Simulation summary

wurtzite Al0.67Sc0.33N with Ca on 8.33% of the cation sites and Si on 8.33% of the cation sites, stress-free, one quasi-random Al24Sc16Si4Ca4N48 cell, uniform polarization reversal through the layered hexagonal structure | HSE06 on r2SCAN+rVV10 geometries (remark: not checked against measurements) | transition-state energy for polarization switching, relative to the initial polar state: 118.3 meV per formula unit